Within PBEsol, the band of the Si-O stretch of OH bonded to Si (mixed with the motion of the slab's own bonds; the higher in wavenumber of 2 such; 2 modes per cell) at the reacting site before the step O-HfCl3* + glycol → O-HfCl2(OCH2CH2OH)* + HCl (earlier: HfCl4 binds at O-H and loses Cl as HCl) on α-cristobalite SiO2(101) slab bearing 4.9 single silanols (≡Si-OH) per square nanometer of surface (1.6 nm² cell) (remark: not checked against measurements) is found to have an absolute IR intensity A per cell (E-field perpendicular to the surface) of 12 km/mol. Within r2SCAN+rVV10, an Al2O3 monolayer in the α-In2Se3 structural family (lowest form kept from a search in a 3×1 cell, on the polar form's lattice, space group Cm) (remark: not checked against measurements; only roughly relaxed, and may have returned to the polar or another known form) is found to have an energy difference ΔE with respect to the polar phase of -203.00 meV per 5-atom cell, a magnitude of the vacuum-level offset between its two sides of 1.21 V and a vertical distance between the topmost and bottommost atoms of 5.32 Å. Within r2SCAN on r2SCAN+rVV10 geometries, one triplet O2 molecule in a-Na2Si2O5 (remark: not checked against measurements; a learned potential made the glass; the search can miss sites where the gas takes an electron or reacts) is found to have a solution energy at the most stable site (relative to the free gas, negative if bound, median of 5 cells) of 0.10 eV. Within TASK on r2SCAN geometries, hexagonal InN (P63mc) with O substituting for 6.25% of the N atoms (2.0×10²¹ cm⁻³) (periodic array of neutral dopants, at the undoped r2SCAN lattice, no spin-orbit coupling) (remark: not checked against measurements) is found to have a calculated band gap E_g of the undoped host of 0.585 eV. Within G0W0@ωB97X-D3(BJ)//ωB97X-D3(BJ), gaseous GaBr3(PMe3) (name: tribromo(trimethylphosphine)gallium) is found to have a binding energy of occupied level 1, counted from the highest, with levels of like energy grouped of 9.7 eV. gaseous SbEt3 (name: triethylantimony) was studied in binary-encounter-Bethe (BEB) theory on G0W0 levels//ωB97X-D3(BJ) (remark: this method missed its lab check), where its total electron-impact ionization cross section at the peak equals 23.9 Å². the aqueous cleavage of the Ge-Ge bond of GeH-Ge at a corner of a ten-atom cage cut from germanium and capped with H, as on a (111) face (a cluster model of germanium) by water (3 further explicit waters, in pure water, direct path with no adduct) was studied in r2SCAN-D4/SMD//B3LYP-D4 (remark: this method missed its lab check), where its ΔG of the reactant complex vs. separated reactants (25 °C) equals 15.1 kJ mol⁻¹, its ΔG(INT) relative to isolated reactants (bond cleaved, new group on central atom, T = 25 °C) equals 147.9 kJ mol⁻¹, its ΔG(separated reactants → TS2) at 25 °C (H transfer) equals 142.3 kJ mol⁻¹ and its ΔG_PC relative to isolated reactants (T = 25 °C) equals 51.7 kJ mol⁻¹. The band of the twist of NH2 bonded to Hf and Si (mixed with the rock of NH2 bonded to Hf and Si; the lower in wavenumber of 2 such; one mode per cell) at the reacting site after the step N-HfCl2(NH2)* + NH3 → N-HfCl(NH2)2* + HCl (earlier: HfCl4 binds at N-H and loses Cl as HCl, then NH3 replaces the grafted group's Cl with NH2, releasing HCl) on (0001) surface of β-Si3N4 bearing 6.0 NH2 and 6.0 NH per square nanometer (1.5 nm² cell) was studied in r2SCAN+rVV10 (remark: such values missed their lab check in r2SCAN+rVV10; the product may have lower forms), where its harmonic wavenumber equals 939 1/cm and its ν̃_harm with H replaced by ²H equals 744 1/cm. Within HSE06+D3(BJ)//r2SCAN+rVV10, adsorbed Sn cluster of size n = 6 on an isolated MoS2 monolayer with a 1/16 fraction of S vacancies in its top S plane (lowest form found, unreacted with the surface) (remark: the same calculation in r2SCAN+rVV10 missed its lab check) is found to have a per-atom atomisation energy of the adsorbed cluster into gas-phase atoms, leaving the clean slab of 3.28 eV. Within rev-vdW-DF2//r2SCAN+rVV10, CO adsorbed on GaN(10-10) with one NH2 on each top Ga and one H on each top N (coverage 1.01 per nm², intact) (remark: not checked against measurements; at best metastable, as a reacted form is lower in r2SCAN+rVV10) is found to have an E_ad (negative values indicate attraction to the surface) of -0.16 eV. Within r2SCAN, Sb segregated at the Σ7 (21-30)[0001] symmetric tilt grain boundary in hcp Ru (substituting for Ru 2.3 Å from the boundary plane, one solute atom per 0.61 nm²) (remark: this method missed its lab check) is found to have a ΔE_seg (bulk Ru substitutional reference, negative = exothermic segregation) of -0.92 eV. Within PBEsol, rock-salt SrO with 1 Be for Sr in 16 formula units (stress-free, space group R3m, pseudocubic axes a ≤ b ≤ c) (remark: the same calculation in r2SCAN+rVV10 missed its lab check) is found to have a soft-mode frequency along the a axis of 207 1/cm, a soft-mode wavenumber along b of 207 1/cm, a soft-mode wavenumber along c of 207 1/cm, a relative contribution of the soft mode to the lattice dielectric constant along a of 0.34, a soft-mode share of the b-axis lattice permittivity of 0.34 and a Δε_soft/ε_ion along c of 0.34. Within r2SCAN with semicore states, an In atom (bonded to 5 O at 2.02 to 2.19 Å) in In-Zn-O in the amorphous phase (In:Zn at. ratio 2:1) (defect-free, quenched sample 6) (remark: such values missed their lab check, which had only other elements; a learned potential made the glass; the sign means little, as η is near 1) is found to have a nuclear quadrupole interaction constant C_Q(¹¹⁵In) of 216 MHz. Sr substituting for In in ordered In0.75Al0.25As [P-43m, #215] (an ordered alloy) was studied in DD-RSH-CAM, where its shortest Sr–As bond length, q = +1 equals 2.89 Å, its off-center displacement of Sr (charge state +1) equals 0.88 Å, its shortest Sr–As bond length, q = 0 equals 2.89 Å, its off-center displacement of Sr (charge state 0) equals 0.53 Å, its shortest Sr–As bond length, q = -1 equals 2.87 Å and its off-center displacement of Sr (charge state -1) equals 0.07 Å. Within harmonic transition-state theory on RPBE//rev-vdW-DF2, the reaction Ni(acac)2* → Ni(acac)* + acac* on Al/Ni-terminated NiAl(110) precovered with 3.0 C2H5 per nm² (1.64 nm² cell, acac: acetylacetonate) (remark: the path may rise further; only an estimate, as no saddle converged; may be too fast, as any rise to the separated fragments isn't counted; the reactant is unbound in this method, so this means little) is found to have a log10 k_fwd (s⁻¹) at 200 °C of 2.5, a log10 k_fwd (s⁻¹) at 300 °C of 4.1 and a log10 k_fwd (s⁻¹) at 400 °C of 5.2. One CO2 molecule in a-As2Se3 (at one cell's lowest site, centred 2.54 Å from the nearest atom of the undisturbed glass, closest contact O to As 2.93 Å) was studied in rev-vdW-DF2 on r2SCAN+rVV10 geometries (remark: not checked against measurements; a learned potential made the glass), where its dissolution energy (referenced to the free gas, negative if favorable) equals -0.10 eV.